Crystal & Space group & Case & Theory & Remark & Result \\
\hline
orthorhombic zinc silicon nitride & Pna2$_1$, no. 33 & - & SevenNet-0 (machine-learned potential) & - & E$_{form}$ -0.83 eV atom⁻¹ \\
BeLa$_3$PS$_4$ & P$\bar{4}$3m, no. 215 & (111)-plane biaxial strain: +1.2% & PET-OMAD-S (machine-learned potential) & - & atomic volume 25.1 Å^3/atom \\
ScCdInO4 & Imma & +3% uniaxial strain along [100] & DFT (LDA) & - & conduction-band effective mass 0.24 m0 \\
cubic perovskite cesium cadmium fluoride & - & - & DFT-PBEsol & doubtful & m$_h$* (harmonic average over directions) 1.051 m0 \\